First-principles data

Formula  System  Theory  Remark  Adsorption energy before reaction (negative if bound) [eV]
SiO2(101) (α-cristobalite, 4.9 single silanols/nm²)  reaction O-AlCl2* + N2H4 → O-AlCl(NHNH2)* + HCl (co-reactant's ligand exchange; following O-H* + AlCl3 → O-AlCl2* + HCl; the grafted Al is bonded to one O and one OH of the surface), 1.63 nm² cell  HSE06-D3(BJ)//r²SCAN+rVV10 with a ωB97M-V cluster correction  not checked against measurements; includes a rearrangement of the surface  -1.20